Computed values

Task: estimate the PBEsol result for monoclinic Nb$_{5}$Hf (C2/m) ([100] axis strained uniaxially by -0.5%).
Answer: average volume per atom 18.1 Å3/atom

Task: estimate the r²SCAN+D3(BJ)+SOC result for trigonal Ti$_{2}$TaMo$_{3}$ (P3m1).
Answer: average volume per atom 15.9 Å3/atom

Task: estimate the r²SCAN+D3(BJ)-ATM result for cubic Ba$_{3}$GeO$_{5}$ (P-43m).
Answer: average volume per atom 19.0 Å3/atom

Q: What does MACE-MPA-0 (machine-learned potential) give for tetragonal CdSn$_{3}$ (I4/mmm)?
A: The average volume per atom is 26.7 Å3/atom.